Calculated properties

crystal  space group  case  method  remark  net magnetic moment of the simulation cell (spin only) [Bohr magnetons]  maximum site-projected spin moment [Bohr magnetons]
SrAlSiN3  P21  neutral Si-on-Al antisite, 48-atom cell  DFT-HSE06  doubtful  0.000  0.000